DFT results

AlFI2 adsorbed on the Al/Ni termination of NiAl(110) / r2SCAN+rVV10//rev-vdW-DF2 (remark: the same calculation in rev-vdW-DF2 missed its lab check; a bond is so stretched that an adsorbate may be little more than its pieces; some starts fell apart, so it may be short-lived) / adsorption energy (negative values indicate binding): -2.53 eV / formation energy relative to Al(s), HF(g), HI(g) and H2(g): -5.68 eV
O2 adsorbed on Ru(0001) precovered with 2.0 CH2CHCHCH2 per nm², 1.02 nm² cell / optB88-vdW//rev-vdW-DF2 (remark: the same calculation in rev-vdW-DF2 missed its lab check on clean surfaces; an adsorbed state may be short-lived) / adsorption energy (negative values indicate binding): -2.35 eV
AlCl3 adsorption complex on Si0.5Ge0.5(100)-(2x1) at an hydrogen coverage of one atom per dimer atom, coverage 0.82 per nm², intact / RPA+rSE@PBEsol//r2SCAN+rVV10 (remark: not checked against measurements; one random arrangement of the alloy; counts from the monomer, though the vapour can be largely dimers) / E_ads (negative for stable adsorption): -0.83 eV
Hf(OEt)4 adsorbed on amorphous SiO2 with 4.1 Si-CH3 per nm², coverage 0.34 per nm², intact / RPBE-D3//r2SCAN+rVV10 (remark: not checked against measurements; one small patch, and a learned potential made the glass; counts from the monomer, though the vapour can be largely dimers) / E_ads (negative for stable adsorption): -0.82 eV
Hf(NEtMe)4 adsorbed on hydroxylated α-Al2O3(0001), with 15.3 bridging OH per nm², coverage 0.73 per nm², intact / ωB97M-V//r2SCAN+rVV10 (remark: not checked against measurements) / E_ads (negative for stable adsorption): -1.21 eV
HI on Si(100)(2×1) with a single OH and a single H on each dimer, the OH groups aligned on one side of the row, coverage 0.85 per nm², intact / HSE06-D3//r2SCAN+rVV10 (remark: not checked against measurements; at best metastable, as a reacted form is lower in r2SCAN+rVV10) / E_ads (negative for stable adsorption): -0.39 eV
ZrCp(NMe2)3 adsorbed on 4H-SiC(0001), with one OH on each top Si atom, coverage 1.02 per nm², intact / RPBE-D3//r2SCAN+rVV10 (remark: not checked against measurements; an idealized termination) / E_ads (negative for stable adsorption): -0.76 eV
Si(CH3)3(OC(CF3)(CHC(CF3)(O))) adsorbed on Ir(111) / optB88-vdW//rev-vdW-DF2 (remark: the same calculation in rev-vdW-DF2 missed its lab check) / adsorption energy (negative values indicate binding): -2.15 eV / E_form relative to CH4, SiH4, H2O, HF and H2 gases: 7.42 eV